Simulation summary

At the PBE0-D3(BJ) level, the gas-phase reaction BiH2(iPr) → BiH3 + propene (remark: not checked against measurements) shows a reaction enthalpy at 298 K of 98.5 kJ/mol and an entropy change of the reaction at 298 K and 1 bar of 152 J/(mol K).
At the harmonic transition-state theory on rev-vdW-DF2 level, the reaction RuCp2* + O* → Ru(Cp)* + cyclo[CH(O)CHCHCHCH]* on Ru(0001) (remark: this method missed its lab check on barriers; the path may rise further; only an estimate, as no saddle converged) shows a lg(kf/s⁻¹) at 200 °C, site-normalised, unit coverages of -0.5, a lg(kf/s⁻¹) at 300 °C, site-normalised, unit coverages of 1.7, a lg(kf/s⁻¹) at 400 °C, site-normalised, unit coverages of 3.3 and a log10 of the backward rate constant in site⁻¹ s⁻¹ at 300 °C and unit coverages of -5.3.
According to PBEsol, anti-site disordering in Ni5Al3 in No. 65 (S_LRO = 0.76, versus 1 for the ordered crystal and 0 for random site occupancy) (remark: a cell changed shape, which a film might not allow) has an RMS atomic displacement from lattice sites of 0.14 Å and a largest principal strain against the perfect crystal at equal volume (in any cell, uncertain by up to 2 points) of 3.9 %.
According to r2SCAN+rVV10//rev-vdW-DF2, H–N bond scission of NH* to H* + N* over Rh(211) (remark: not checked against measurements; the slab's lower magnetic state isn't used) has a surface reaction energy ΔE, each adsorbate in its own cell of -0.22 eV.
At the r²SCAN level, antipolar orthorhombic (Pbca) Hf0.5Zr0.5O2 (clamped to the polar phase's (111) plane at 0% biaxial strain, in its own lowest orientation, one quasi-random Hf16Zr16O64 cell) (remark: not checked against measurements) shows an energy relative to the polar o-phase (Pca2_1) film of -12.3 meV per formula unit.
According to optB88-vdW//rev-vdW-DF2, the reaction Ir(chd)* + O* → Ir* + cyclo[CH(O)CHCH2CH2CHCH]* on Ir(211) (chd: 1,3-cyclohexadiene) (remark: the same calculation in rev-vdW-DF2 missed its lab check; the barrier may be far too high, as the path may not begin at the reactant's lowest pose) has an activation energy relative to the separately adsorbed reactants of 3.51 eV.
According to ωB97X-D3(BJ), the gas-phase reaction HfCpCl3 + Si(OOH)(OSiH3)3 → Hf(OOSi(OSiH3)3)Cl3 + CpH (second reactant: a molecular model of a hydroperoxide; surface modeled: silica) has a Hf–C interatomic distance for the bond that reacts in the first reactant of 2.47 Å, a Hf-C Mayer BO (reacting bond, reactant 1) of 1.82, a Hf partial charge in the first reactant (Hirshfeld scheme) of 0.56 e, a separation between the H and O atoms of the second reactant's reacting bond of 0.97 Å and a MBO(H–O) for the reacting bond in the second reactant of 0.96.
According to rev-vdW-DF2, CH2C(CH)N adsorbed on Si-terminated TaSi2(10-12) (remark: this method missed its lab check) has a formation energy referenced to gas-phase CH4, NH3 and H2 of 2.83 eV.